## L10 NiFe, +0.5% biaxial strain in the (001) plane
PET-OMat-S (machine-learned potential) results
energy relative to the unstrained cell: 0.361 meV/atom
mean in-plane stress, positive in tension: 1.021 GPa

## Ti4Ta3VC8 (C2/m), -1.2% uniaxial strain along [001]
DFT-LDA results
remark: doubtful: the average over energy may be far from the value at the Fermi level itself, and can even change the other way
density of states within about 0.4 eV of the Fermi level: 0.341 states/eV per atom